DFT results

MgFeCr₄O₈ [Imm2, no. 44], +1.5% [100] uniaxial strain by r2SCAN → calculated band gap 0.53 eV
Cd3MgS2Se2 [Cmm2] by r2SCAN+D3(BJ) → calculated band gap 1.77 eV
SrZn2Ag [P4/mmm] by PBEsol → calculated band gap 0.00 eV
elpasolite K₂NaAlF₆, +1% equibiaxial strain in (110) by PBE+D3 → calculated band gap 6.84 eV
Mg2ZnCdO4 [P-4m2], -2% uniaxial strain along [110] by PBEsol → calculated band gap 1.26 eV
Sn2Sc2Se5 [Cm] by HSE06 → calculated band gap 1.17 eV
Al₇P₂As₅ [R3m, no. 160] by HSE06 → calculated band gap 2.04 eV
ordered WGe₀.₅Si₁.₅ [C2/m, no. 12], +1.5% [100] uniaxial strain by PBEsol → calculated band gap 0.00 eV
beta-Si₃N₄ [P6₃/m, no. 176], +2% (0001) biaxial strain, out-of-plane dimension fixed by HSE06@PBE → calculated band gap 5.69 eV [lab value: unstrained Si3N4 (γ, spinel, Fd-3m): band gap = 5.05 eV]
Bi₂RuFeO₆ [R3, no. 146], -3% [0001] uniaxial strain by r2SCAN → calculated band gap 0.00 eV
Al₂NP [Cm, no. 8] by PBEsol+D3 → calculated band gap 0.27 eV
Cs₂AuPI₆ [P4/mmm, no. 123] by r2SCAN → calculated band gap 0.00 eV
Na₂Br₃ [R3̄c, no. 167] by PBEsol → calculated band gap 0.00 eV
Pb₂BiNbO₆ [P4/mmm, no. 123], at 4 gigapascals by LDA → calculated band gap 0.00 eV
TaMnB₂ [Amm2, no. 38], -0.75% equibiaxial strain in (010) by r2SCAN → calculated band gap 0.00 eV
kyawthuite (BiSbO₄), +3.6% shear deformation between [010] and [001] by PBEsol → calculated band gap 2.69 eV
ordered Si₀.₅Ge₀.₅ [Pmma, no. 51] by GW (G0W0 from LDA) → calculated band gap 0.77 eV [lab value: Si0.5Ge0.5 (alloy, amorphous): optical gap = 1.45 eV (film, hydrogenated a-Si,Ge:H, about 50 at.% Ge, glow discharge, Tauc plot)]
K₃Cu₃As₂ [R3̄m, no. 166], -1.5% equibiaxial strain in (0001) by GLLB-SC → calculated band gap 2.89 eV
Ge₂SiN₄ [Pm, no. 6] by r2SCAN → calculated band gap 3.39 eV
Na2TaNbO6 [Fm-3m] by PBEsol → calculated band gap 1.90 eV
TiSiO₄ [P6̄m2, no. 187], +3% [11̄00] uniaxial strain, lateral dimensions fixed by HSEsol → calculated band gap 5.54 eV
LiAsO₂ [P3m1, no. 156] by HSE06@PBE → calculated band gap 2.56 eV
t-HfO₂, +1% equibiaxial strain in (001) by GW (G0W0 from LDA) → calculated band gap 6.36 eV [lab value: unstrained HfO2 (amorphous): band gap = 5.7 eV (electron energy loss spectroscopy)]
Sn₂CS₂ [I4/mmm, no. 139] by optB88-vdW → calculated band gap 0.00 eV